{"compound": "the gas-phase reaction Hf(MeCp)2(CH3)2 + cyclo[CH2SiH2CH2SiH2] → Hf(CH2SiH2CH2SiH2(cyclo[CHCHCHCHC(CH3)]))(MeCp)(CH3)2", "system": "second reactant: a molecular model of a carbosilane ring of two Si; surface modeled: a low-k organosilicate", "method": "ωB97M-V//ωB97X-D3(BJ)", "remark": "not checked against measurements; another of the model's groups binds in the highest saddle, which may lie too low; part of the path wasn't followed, so the barrier may be higher", "activation enthalpy at 298 K (from separated reactants, singlet path) [kJ/mol]": 211.9}
{"compound": "zincblende GaAs", "system": "C–vacancy complex (CAs–VAs), charge -1, spin 1/2, about C1 symmetry, nucleus: Ga with 4 As at 2.45 to 2.48 Å, 4.09 Å from the atom with the most spin", "method": "HSE06", "remark": "this charge is never the stable one", "net spin on the atom (in its Voronoi cell) [electrons]": 0.029, "net s spin on the atom (in its PAW sphere) [electrons]": 0.010, "net p spin on the atom (in its PAW sphere) [electrons]": 0.012, "net d spin on the atom (in its PAW sphere) [electrons]": 0.003}
{"compound": "H-covered Ge(001)-2×1", "system": "reaction Cl(g) + H* → HCl(g) (abstraction by a radical) at a surface Sn atom next to Ge, 2.56 nm² cell", "method": "rev-vdW-DF2//r2SCAN+rVV10", "remark": "r2SCAN+rVV10 missed its lab check on barriers; no saddle was found", "overall barrier (largest rise from any state to a later one, desorption included) [eV]": 0.17}
{"compound": "bare zinc-blende ZnS(110)", "system": "surface Zn atom (bonded to 3 S, and to N of the adsorbate; 0.2 Å below the adsorbate-free surface's top heavy atom) beside intact adsorbed aniline, adsorbate coverage of 0.82 per nm²", "method": "HSE06 ΔSCF on r2SCAN+rVV10 geometries", "remark": "its lab check passed, but had no case like this; its calibration, in a metal, may not carry over", "core-level Zn 2p3/2 binding energy (from the vacuum level of the adsorbate-free surface, calibrated to one measured line) [eV]": 1027.16}
{"compound": "bare Co(0001)", "system": "ordered monolayer of the carboxylic acid C7HF5O2 (R-COOH → RCOO* + ½ H2, R = pentafluorophenyl), 3.81 molecules per nm², 2 per cell", "method": "rev-vdW-DF2", "remark": "this kind of calculation missed its lab check", "monolayer thickness (from the uncoated surface's top atom to the molecules', not counting H) [Å]": 8.3}
{"compound": "aqueous conversion of [GeCl(OH)(H2O)2] (seesaw, singlet) to [GeCl(OH)] (bent, singlet)", "system": "H₂O(l) used to balance the equation", "method": "r2SCAN-D4/SMD//B3LYP-D4 with no outer waters", "remark": "not checked against measurements", "standard Gibbs energy change at 25 °C [kJ/mol]": 5.7}
{"compound": "reactant adduct in the vapor-phase protolysis step Hf(NH₂)₃Cl + NH₃ → Hf(NH₂)₄ + HCl", "system": "spin singlet", "method": "PBE0-D3(BJ)//ωB97X-D3(BJ)", "remark": "not checked against measurements", "enthalpy at 298 K relative to the separated reactants [kJ/mol]": -61.6}
{"compound": "the product complex of the gas-phase ligand exchange Ti(CH3)2Cl2 + Al(CH3)3 → Ti(CH3)3Cl + Al(CH3)2Cl", "system": "singlet", "method": "ωB97X-D3(BJ)", "entropy at 298 K and 1 bar relative to the separated reactants [J/(mol K)]": -166.9, "Cl-Al distance (additional bond between the two reactants) [Å]": 2.29, "Cl-Al Mayer bond order (additional bond between the two reactants)": 0.60, "total Hirshfeld charge on the first reactant's atoms [e]": 0.04}
{"compound": "HfO2", "space_group": "Pca21", "system": "Si on Hf's site next to a vacancy of O, charge -3, spin 1/2, on the O site with 3 Hf at a mean 2.10 Å, about C1 symmetry", "method": "HSE06", "remark": "the electron may be partly the host's own", "net spin on all the Hf atoms [electrons]": 0.48, "net spin on all the O atoms [electrons]": 0.25, "net spin on all the Si atoms [electrons]": 0.27}
{"compound": "YF3(010) with one added YF3 unit", "system": "reaction YCl2* + F* → YFCl2(g) at the added Y atom (originally bonded to 6 F), 1.66 nm² cell", "method": "rev-vdW-DF2//r2SCAN+rVV10", "remark": "not checked against measurements", "desorption energy of the etch product [eV]": 2.70}
{"compound": "beta-Ga2O3", "space_group": "C2/m", "system": "vanadium (V, which isn't a vacancy) on Ga's site, charge +1, spin 1/2, on the Ga site with 6 O at a mean 2.00 Å, about Cs symmetry, nucleus: Ga with 4 O at 1.82 to 1.89 Å, 3.34 Å from the atom with the most spin, mean of 2 alike", "method": "HSE06", "remark": "the isotropic part lacks core polarization", "principal ⁶⁹Ga hyperfine value (smallest in size) [MHz]": 4.87, "principal ⁶⁹Ga hyperfine value (middle in size) [MHz]": 5.15, "principal ⁶⁹Ga hyperfine value (largest in size) [MHz]": 6.20}
{"compound": "bare RuAl(110)", "system": "ordered monolayer of the alkyne C10H18 (R-C≡CH → RCC* + ½ H2, R = octyl), 3.19 molecules per nm², 2 per cell", "method": "optB88-vdW on rev-vdW-DF2 geometries", "remark": "not checked against measurements; r2SCAN+rVV10's magnetism here may be an artefact; noisy by about 0.05 eV", "work function of the uncoated surface [eV]": 4.92}
{"compound": "rhombohedrally stacked 8-layer MoSe₂ with the layer sequence AbA BcB CaC AbA BcB CaC AbA BcB", "system": "anion positions in capital letters, lowest atomic plane first", "method": "optB86b-vdW", "remark": "not checked against measurements; sensitive to the choice of valence shells", "interlayer binding energy (per interface) [meV/Å²]": 24.98}
{"compound": "the gas-phase dissociation Mn(OH)(hfac) → Mn(hfac) + OH", "system": "hfac: hexafluoroacetylacetonato", "method": "PBE0-D3(BJ)//ωB97X-D3(BJ)", "remark": "not checked against measurements", "bond dissociation energy at 0 K [eV]": 4.19}
{"compound": "a-InZnO (In:Zn = 2:1)", "system": "In atom (with a share of the trapped electrons; neighbours O at 2.12, 2.15, 2.18 and 2.20 Å; nearest metal In at 2.77 Å; 4.55 Å from the defect) at interstitial H (charge -1; as a hydroxyl; nearest metals In at 2.5 Å, Zn at 2.5 Å, In at 2.6 Å, In at 2.7 Å and In at 3.0 Å)", "method": "r2SCAN", "remark": "not checked against measurements; a learned potential made the glass; it may ionize in a larger cell; metals trap two of the electrons, and in HSE06 such forms are almost never as stable as charge +1; without the cell's charged background, about 0.2 eV higher per unit of positive charge; with the core hole its sign may differ", "initial-state In 1s binding-energy shift (relative to its element's mean in the defect-free film) [eV]": 0.07, "initial-state In 1s binding-energy shift (relative to the same atom without the defect) [eV]": 0.43}
{"compound": "amorphous In₂O₃", "system": "In atom (neighbours O at 2.06, 2.08 and 2.14 Å; H at 1.82 Å; nearest metal In at 3.33 Å; 1.82 Å from the defect) at an O vacancy holding two H (charge 0; as two H on metals; the missing O was bonded to 3 In; nearest metals In at 2.2 Å, In at 2.3 Å, In at 2.4 Å, In at 3.2 Å and In at 3.2 Å)", "method": "HSE06 ΔSCF on r2SCAN geometries", "remark": "not checked against measurements; a learned potential made the glass", "core-level In 3d binding-energy shift (relative to its element's mean in the defect-free film) [eV]": 0.22}
{"compound": "amorphous In-Ga-Zn oxide (In:Ga:Zn = 2:1:3)", "system": "O atom (bonded to 2 In and 1 Ga; 2.63 Å from the defect) at an O vacancy holding one H (charge +1; as H on metal; the missing O was bonded to 3 In and 1 Zn; nearest metals In at 2.0 Å, Zn at 2.3 Å, In at 2.4 Å, In at 2.5 Å and Zn at 2.8 Å)", "method": "HSE06 on r2SCAN geometries", "remark": "such values missed their lab check; a learned potential made the glass", "quadrupole coupling C_Q of ¹⁷O [MHz]": 4.71}
{"compound": "SnO₂(110) (rutile, clean surface)", "system": "surface O atom (bonded to 2 Sn, and to Hf of the adsorbate; 0.1 Å above the adsorbate-free surface's top heavy atom) beside reacted HfCp(NMe2)3 (split into C9H17HfN2 (on O) and C2H6N (on Sn)), adsorbate coverage of 0.78 per nm²", "method": "r2SCAN on r2SCAN+rVV10 geometries", "remark": "other products may be lower", "Bader charge of O (ground state) [e]": -1.30, "Bader charge of O (with the core hole, counting its charge) [e]": -0.81}
{"compound": "amorphous In-Ga-Zn oxide (In:Ga:Zn = 3:1:2)", "system": "In atom (with a share of the trapped electrons; neighbours O at 2.17, 2.26, 2.30 and 2.36 Å; nearest metal Zn at 2.75 Å; 2.96 Å from the defect) at interstitial H (charge -1; as a hydroxyl; nearest metals In at 2.5 Å, In at 2.6 Å, Zn at 2.6 Å, Zn at 2.7 Å and Zn at 2.7 Å)", "method": "r2SCAN", "remark": "a learned potential made the glass; metals trap two of the electrons, and in HSE06 such forms are almost never as stable as charge +1; includes a lasting rearrangement of the glass", "gain of s electrons in the atom's sphere (relative to the same atom without the defect)": 0.18}
{"compound": "InN (0001) face covered with adsorbed hydrogen", "system": "reaction Al(CH3)3(g) + H* → Al(CH3)2* + CH4(g) (exchange with a surface group; the molecule's C atom bonds to the surface group's H atom, and the rest of the molecule stays on the surface) at a surface In atom, three-quarters of the surface atoms H-terminated, A = 1.30 nm² per cell", "method": "r2SCAN+rVV10", "remark": "a carrier lies partly on the slab's underside", "zero-point correction to the activation barrier (from the adsorbed state) [eV]": -0.04, "zero-point correction to the transition-state energy (relative to the separated reactants) [eV]": 0.02, "zero-point correction to the adsorption energy before reaction [eV]": 0.06}
{"compound": "amorphous InGaZnO_x (In/Ga/Zn molar ratio 1/2/1)", "system": "In atom (bonded to 6 O; to 5 O without the defect; 3.80 Å from the defect) at interstitial H (charge -1; as a hydroxyl; nearest metals Zn at 2.3 Å, Zn at 2.4 Å, Zn at 2.6 Å, Ga at 2.8 Å and Ga at 3.5 Å)", "method": "r2SCAN", "remark": "such values missed their lab check, which had only other elements; a learned potential made the glass; metals trap two of the electrons, and in HSE06 such forms are almost never as stable as charge +1; includes a lasting rearrangement of the glass; the sign means little, as η is near 1", "quadrupole coupling C_Q of ¹¹⁵In [MHz]": 190, "field-gradient asymmetry η": 0.93}
{"compound": "N₂H₄* dissociation to NH₂NH* and H* on the Ir(111) surface with 1.2 preadsorbed EtCp ligands per nm²", "system": "surface cell area 1.61 nm²", "method": "optB88-vdW//rev-vdW-DF2", "remark": "not checked against measurements", "reaction energy (each species adsorbed separately) [eV]": 0.00}
{"compound": "homogeneous gas-phase protolytic reaction between Ta(NH₂)Br₄ and NH₃ producing Ta(NH₂)₂Br₃ and HBr", "method": "CCSD(T)//ωB97X-D3(BJ)", "remark": "the same calculation in ωB97M-V missed its lab check on transition metals' reaction enthalpies", "reaction enthalpy at 298 K [kJ/mol]": 39.0}
{"compound": "reduced-density amorphous InGaZnO₄ (ρ = 4.75 g cm⁻³)", "system": "O atom (bonded to 2 In and 1 Zn; 3.00 Å from the defect) at two interstitial H from a split H2 (charge 0; as one H on metal and a hydroxyl; the metals nearest to either H are In at 1.7 Å, Zn at 2.4 Å, Zn at 2.4 Å, In at 2.8 Å and Zn at 3.4 Å)", "method": "r2SCAN", "remark": "not checked against measurements; a learned potential made the glass; the structure isn't a minimum in HSE06; with the core hole its sign may differ", "initial-state O 1s binding-energy shift (relative to its element's mean in the defect-free film) [eV]": -0.09, "initial-state O 1s binding-energy shift (relative to the same atom without the defect) [eV]": 0.42}